DFT results

a-InGaZnO<sub>4</sub> (cooling rate 3 K/ps), O atom (neighbours Ga at 1.94 Å (which has 5 O), Zn at 2.01 Å (4 O), In at 2.06 Å (4 O); 2.79 Å from the defect) at an O vacancy (charge 0; the missing O was bonded to 1 Ga and 2 Zn; nearest metals Ga at 1.4 Å, Zn at 1.8 Å, Zn at 1.9 Å, Ga at 2.9 Å and Ga at 3.0 Å) / LAK with a full core hole on r2SCAN geometries (remark: such values missed their lab check; a learned potential made the glass) / oxygen K-edge absorption threshold shift ΔE relative to the same atom in the absence of the defect -0.84 eV / O K-edge absorption centroid shift relative to the same atom without the defect 0.28 eV
the gas-phase dissociation RhCp(CO)(N2)⁺ → Rh(CO)(N2) + Cp⁺ / ωB97M-V//ωB97X-D3(BJ) (remark: not checked against measurements) / ΔE<sub>diss</sub>(0 K) 4.51 eV
amorphous SiO<sub>2</sub> surface with an OH density of 4.1 nm⁻², MoCl5 adsorbed on a full inhibitor layer of benzotriazole (bound by benzotriazole + OH* → C6H4N3* + H2O; 2.1 per nm²), 1.45 nm² cell, gas at 10 Pa / transition-state theory on r2SCAN+rVV10 (remark: not checked against measurements; one patch of a glass that a learned potential made; the slab has a lower form; with estimated vibrations) / log10 of the equilibrium fractional coverage of the molecular (non-dissociated) precursor state at 400 °C, ignoring its reactions -6.4
amorphous HfO<sub>2</sub> surface with an OH density of 6.7 nm⁻², butylamine adsorbed, 1.19 nm² cell / transition-state theory on HSE06-D3(BJ)//r2SCAN+rVV10 (remark: not checked against measurements; one patch of a glass that a learned potential made) / molecular desorption activation energy from the local Arrhenius slope at 250 °C 1.44 eV / lg(k<sub>des</sub>/s⁻¹), molecular desorption, T = 150 °C 1.0 / lg(k<sub>des</sub>/s⁻¹), molecular desorption, T = 250 °C 4.3 / lg(k<sub>des</sub>/s⁻¹), molecular desorption, T = 350 °C 6.5 / lg(k<sub>des</sub>/s⁻¹), molecular desorption, T = 450 °C 8.1
the reaction HCOOH* + I* → HCOO* + HI* on Mo(321) / harmonic transition-state theory on RPBE//rev-vdW-DF2 / log10 of the forward reaction rate per site in s⁻¹ at unit coverages and 200 °C 2.0 / log10 of the forward reaction rate per site in s⁻¹ at unit coverages and 300 °C 4.0 / log10 of the forward reaction rate per site in s⁻¹ at unit coverages and 400 °C 5.3 / log10 of the reverse rate coefficient in s⁻¹ per surface site at 300 °C, for unit coverages of the reacting species 11.0
electron-impact ion-pair formation from gas-phase Ti(SiH<sub>3</sub>)Cl<sub>3</sub> producing TiCl<sub>3</sub>⁻ and SiH<sub>3</sub>⁺ / ωB97M-V//ωB97X-D3(BJ) (remark: not checked against measurements; unsure, as CCSD(T) disagrees) / E<sub>th</sub> (thermochemical, 0 K) 7.39 eV
amorphous indium gallium zinc oxide with an atomic ratio of In:Ga:Zn = 1:1:4, O atom (bonded to 1 In, 1 Ga and 1 Zn; 3.60 Å from the defect) at an O vacancy (charge 0; the missing O was bonded to 1 Ga and 2 Zn; nearest metals Zn at 1.5 Å, Ga at 1.6 Å, Zn at 1.8 Å, Zn at 3.4 Å and In at 3.6 Å) / LAK on r2SCAN geometries (remark: such values missed their lab check; a learned potential made the glass) / C_Q(¹⁷O) 4.73 MHz
Nb on W's site beside a vacancy of Se in free-standing monolayer 2H-WSe2 / dielectric-dependent range-separated hybrid r2SCAN (remark: such values missed their lab check) / E(0/1-) - E<sub>VBM</sub> 0.84 eV / E<sub>CBM</sub> - E(0/1-) 1.74 eV / position of the 0/-1 defect transition level relative to E<sub>vac</sub> -4.93 eV